Simulation summary

| formula | symmetry | system | theory | result | experimental value |
|---|---|---|---|---|---|
| Pb7S3Se3Te | P1 | neutral Te-on-Se antisite defect (site 3 of 3), 28-atom cell | HSE06 hybrid DFT | calculated widest band gap in the vicinity of the Fermi level 0.833 eV; calculated ε(lowest unoccupied) − ε(highest occupied) 0.833 eV | - |
| geikielite (magnesium metatitanate) | - | Mn substitutional on Ti, 1 in 14 | GGA-PBEsol | calculated widest band gap in the vicinity of the Fermi level 2.246 eV; calculated ε(lowest unoccupied) − ε(highest occupied) 2.246 eV | undoped MgTiO3 (R-3): band gap = 3.7 eV (298 K) |
| GeS2Se4Sn2 | C2/m | Bi substitutional on Sn, 1 in 6 | RS-DDH | calculated widest band gap in the vicinity of the Fermi level 0.357 eV; calculated ε(lowest unoccupied) − ε(highest occupied) 0.000 eV | - |
| wurtzite-stannite Ag2HgS4Sn | - | - | HSE06 hybrid DFT | calculated widest band gap in the vicinity of the Fermi level 1.084 eV; calculated ε(lowest unoccupied) − ε(highest occupied) 1.084 eV | band gap = 1.32 eV (wurtzite-stannite) |
| magnesium orthosilicate (Mg2SiO4) | P-3m1 | Pt substitutional on Mg (site 2 of 2), 12.5% Pt | HSEsol | calculated widest band gap in the vicinity of the Fermi level 2.793 eV; calculated ε(lowest unoccupied) − ε(highest occupied) 2.793 eV; net magnetic moment of the simulation cell (spin only) 2 Bohr magnetons; max. atomic spin moment m_s 1.332 Bohr magnetons | undoped Mg2SiO4 (forsterite, Pnma): band gap = 8.7 eV (300 K, normal-incidence specular reflectance) |
| orthorhombic perovskite potassium niobium oxide | - | Bi substitutional on Nb, 1 in 6 | HSEsol | calculated widest band gap in the vicinity of the Fermi level 2.724 eV; calculated ε(lowest unoccupied) − ε(highest occupied) 2.724 eV | - |
| zinc-blende cadmium telluride | F-43m | Pb substitutional on Cd, 1 in 16 | HSE06 hybrid DFT | calculated widest band gap in the vicinity of the Fermi level 1.370 eV; calculated ε(lowest unoccupied) − ε(highest occupied) 1.370 eV | undoped CdTe (F-43m): band gap = 1.47 eV (direct) |
| Co3CuMg2O8 | R3m | neutral Cu-on-Mg antisite defect (4-fold site), 28-atom cell | r2SCAN meta-GGA | calculated widest band gap in the vicinity of the Fermi level 0.743 eV; calculated ε(lowest unoccupied) − ε(highest occupied) 0.000 eV | - |